According to RPBE at r2SCAN's lattice, the B_{Si}–As_{Si} center in α-quartz silicon dioxide (#154) (C1-symmetric defect with net charge 0) (remark: the structure may be metastable in r2SCAN) has a mean separation of the defect's boron atom from 3 neighbouring oxygen atoms of 1.434 Å.